Simulation summary

## monoclinic Ag2PtLa8 (space group C2/m)
r²SCAN results
remark: metallic, and in good metals electrons carry most of the heat
bulk over shear modulus: 2.75
longitudinal sound speed: 2.82 km/s
transverse sound speed: 1.39 km/s
mean sound speed: 1.56 km/s
Debye temperature: 148 K
minimum lattice thermal conductivity: 0.31 W/(m K)